Calculated properties

| Compound | System | Functional | Remark | Maximum total electron-impact ionization cross section [Å²] |
|---|---|---|---|---|
| gaseous GeEt | name: ethylgermanium | binary-encounter-Bethe (BEB) theory on Hartree-Fock orbitals with an ωB97M-V threshold | this method missed its lab check | 10.0 |
| gaseous InMe2(SH) | name: dimethyl(sulfanyl)indium | binary-encounter-Bethe (BEB) theory on Hartree-Fock orbitals with an ωB97M-V threshold | this method missed its lab check | 14.1 |